First-principles data

compound & system & functional & remark & m_Be [Bohr magnetons] & shortest interatomic distance from Be [Å] \\
\hline
Be on Ti's site in amorphous TiSi & mean over sites & r2SCAN & a learned potential made the glass & 0 & 2.33 \\
Be on Cu's site in amorphous Cu50Ta50 & mean over sites & r2SCAN & a learned potential made the glass & 0 & 2.27 \\